crystal	system	theory	remark	result
the aqueous oxidation of the Si-H bond of Si(OSiH3)2(SiH3)-H (a cluster model of silicon's native oxide) by H2O2 with HF	3 further explicit waters, etchant at 1 mol/L, its parts already together, multistep oxidation	ωB97M-V/C-PCM//B3LYP-D4	this method missed its lab check	Gibbs energy barrier at 25 °C (largest rise from the reactants or any minimum reached first) 136.0 kJ/mol; log10 of the Eyring rate per bond in s⁻¹ (25 °C, 1 mol/L of preassociated etchant) -11.0
aqueous HfF3-OHf(OH)3 + H3PO4 reaction (Hf–O cleavage, HfO2 cluster model)	3 further explicit waters, etchant at 1 mol/L, a path on which the metal first binds the new group	ωB97M-V/SMD//B3LYP-D4	this method missed its lab check; the metal has fewer neighbors than in many solids, so may react far more easily than its film; the metal may hold too few waters; ωB97M-V's barriers on metals are below measured ones; forms with a further bridge, which can be much lower, were left out	Gibbs energy barrier at 25 °C (largest rise from the reactants or any minimum reached first) 53.2 kJ/mol; log10 of the Eyring rate per bond in s⁻¹ (25 °C, 1 mol/L of etchant) 3.5
Ge–Ge oxidation in Ge(OH)F2–GeH3 (Ge cluster model) by CH3CO3H(aq)	3 further explicit waters, etchant at 1 mol/L, multistep oxidation	ωB97M-V/SMD//B3LYP-D4	this method missed its lab check; B3LYP-D4 and ωB97M-V disagree, so the saddle may be misplaced; ωB97M-V's barriers for Ge and SiGe are far above those from measured etch rates	Gibbs energy barrier at 25 °C (largest rise from the reactants or any minimum reached first) 94.5 kJ/mol; log10 of the Eyring rate per bond in s⁻¹ (25 °C, 1 mol/L of etchant) -3.8; log10 of the second-order Eyring rate constant per bond in L mol⁻¹ s⁻¹ (25 °C, dilute limit) -3.8
aqueous Si-Si bond oxidation by H2O2 with added NH3 in the SiH(OH)2-SiH3 cluster used to model silicon	3 further explicit waters, etchant at 1 mol/L, its parts already together, multistep oxidation	DLPNO-CCSD(T)/CBS//B3LYP-D4 plus ωB97M-V/SMD solvation	this method missed its lab check	Gibbs energy barrier at 25 °C (largest rise from the reactants or any minimum reached first) 49.3 kJ/mol; log10 of the Eyring rate per bond in s⁻¹ (25 °C, 1 mol/L of preassociated etchant) 4.1
aqueous-phase scission of the molybdenum–oxygen bond in MoO2(OH)-OMoO2OH (a molecular model for MoO3) by the H2PO4⁻ ion	3 further explicit waters, etchant at 1 mol/L, an alternative to the lowest path found, a path on which the metal first binds the new group	r²SCAN-D4/SMD//B3LYP-D4	this method missed its lab check; the vibrations don't confirm a saddle; the metal has fewer neighbors than in many solids, so may react far more easily than its film; the metal may hold too few waters; ωB97M-V's barriers on metals are below measured ones; forms with a further bridge, which can be much lower, were left out	Gibbs energy barrier at 25 °C (largest rise from the reactants or any minimum reached first) 29.0 kJ/mol
the aqueous cleavage of the Si-O bond of Si(OH)3-OSi(OSiH3)3 (a cluster model of SiO2) by water	3 further explicit waters, in pure water, an alternative to the lowest path found, associative path	ωB97M-V/C-PCM//B3LYP-D4	this method missed its lab check	Gibbs energy barrier at 25 °C (largest rise from the reactants or any minimum reached first) 85.4 kJ/mol
the aqueous cleavage of the Ge-O bond of GeH(SiH3)2-OH (a cluster model of SiGe) by H3PO4	3 further explicit waters, etchant at 1 mol/L, associative path	r²SCAN-D4/SMD//B3LYP-D4	this method missed its lab check	Gibbs energy barrier at 25 °C (largest rise from the reactants or any minimum reached first) 39.3 kJ/mol; log10 of the Eyring rate per bond in s⁻¹ (25 °C, 1 mol/L of etchant) 5.9
the aqueous cleavage of the Sn-O bond of Sn(OH)3-OSn(OH)3 (a cluster model of SnO2) by HF2⁻	4 further explicit waters, etchant at 1 mol/L, an alternative to the lowest path found, a path on which the metal first binds the new group	LC-ωPBE-D3(BJ)/SMD//B3LYP-D4	this method missed its lab check; the metal has fewer neighbors than in many solids, so may react far more easily than its film; the metal may hold too few waters; ωB97M-V's barriers on metals are below measured ones; forms with a further bridge, which can be much lower, were left out	Gibbs energy barrier at 25 °C (largest rise from the reactants or any minimum reached first) 60.6 kJ/mol
aqueous AlCl2(H2O)-OAl(OH)2(H2O) + HCl reaction (Al–O cleavage, Al2O3 cluster model)	3 further explicit waters, etchant at 1 mol/L, its parts already together, a path on which the metal first binds the new group	ωB97M-V/SMD//B3LYP-D4	this method missed its lab check; the metal has fewer neighbors than in many solids, so may react far more easily than its film; the metal may hold too few waters; ωB97M-V's barriers on metals are below measured ones; forms with a further bridge, which can be much lower, were left out	Gibbs energy barrier at 25 °C (largest rise from the reactants or any minimum reached first) 61.0 kJ/mol; log10 of the Eyring rate per bond in s⁻¹ (25 °C, 1 mol/L of preassociated etchant) 2.1
NH2O⁻-induced Si–Si bond breaking in water at a SiHF-Si edge position of the H-passivated Si10 cage mimicking Si(100)	3 further explicit waters, etchant at 1 mol/L, an alternative to the lowest path found, associative path	ωB97M-V/C-PCM//B3LYP-D4	this method missed its lab check; rough, as a constrained structure stands in for a saddle	Gibbs energy barrier at 25 °C (largest rise from the reactants or any minimum reached first) 75.6 kJ/mol
oxidation by aqueous ClO⁻ of the Si–H bond in silicon modeled as a Si(SiH3)2(OH)–H cluster	3 further explicit waters, etchant at 1 mol/L, multistep oxidation	r²SCAN-D4/SMD//B3LYP-D4	this method missed its lab check; only the oxidant's O transfer was searched, and its Cl transfer may be much faster	Gibbs energy barrier at 25 °C (largest rise from the reactants or any minimum reached first) 32.4 kJ/mol; log10 of the Eyring rate per bond in s⁻¹ (25 °C, 1 mol/L of etchant) 7.1
the aqueous cleavage of the Si-O bond of Si(OH)2F-OSiH3 (a cluster model of SiO2) by water	6 further explicit waters, in pure water, associative path	ωB97M-V/SMD//B3LYP-D4	this method missed its lab check	Gibbs energy barrier at 25 °C (largest rise from the reactants or any minimum reached first) 48.0 kJ/mol; log10 of the Eyring rate per bond in s⁻¹ (25 °C, in pure water) 4.4
aqueous scission of the Si-Si bond in Si(OH)F-Si by HF together with H3O⁺ on the edge of a 10-atom silicon cage terminated with H, a cluster model of Si (100)	3 further explicit waters, etchant at 1 mol/L, its parts already together, an alternative to the lowest path found, associative path	ωB97M-V/C-PCM//B3LYP-D4	this method missed its lab check	Gibbs energy barrier at 25 °C (largest rise from the reactants or any minimum reached first) 114.1 kJ/mol
aqueous cleavage of the Ge-Si bond of Ge(OH)2-Si on an edge of a ten-atom cage cut from silicon and capped with H, as on a (100) face, with Si elsewhere (a cluster model of SiGe) by HF	3 further explicit waters, etchant at 1 mol/L, a second alternative to the lowest path found, direct path with no adduct	ωB97M-V/C-PCM//B3LYP-D4	this method missed its lab check; ωB97M-V's barriers for Ge and SiGe are far above those from measured etch rates	Gibbs energy barrier at 25 °C (largest rise from the reactants or any minimum reached first) 152.8 kJ/mol
germanium–hydrogen bond scission in GeH3-H on reaction with NH2O⁻ under aqueous conditions	3 further explicit waters, etchant at 1 mol/L, an alternative to the lowest path found, direct path with no adduct	r²SCAN-D4/SMD//B3LYP-D4	this method missed its lab check; ωB97M-V's barriers for Ge and SiGe are far above those from measured etch rates	Gibbs energy barrier at 25 °C (largest rise from the reactants or any minimum reached first) 119.8 kJ/mol
H3O⁺-mediated Ti–O bond hydrolysis in Ti(OH)2F–OTi(OH)3 (TiO2 cluster model) in aqueous solution	3 further explicit waters, etchant at 1 mol/L, hydrolysis	ωB97M-V/C-PCM//B3LYP-D4	this method missed its lab check; the metal has fewer neighbors than in many solids, so may react far more easily than its film; the metal may hold too few waters; ωB97M-V's barriers on metals are below measured ones; forms with a further bridge, which can be much lower, were left out	Gibbs energy barrier at 25 °C (largest rise from the reactants or any minimum reached first) 58.3 kJ/mol; log10 of the Eyring rate per bond in s⁻¹ (25 °C, 1 mol/L of etchant) 2.6